Br [Cmcm] | r²SCAN+D3 | E_form: 0.11 eV/atom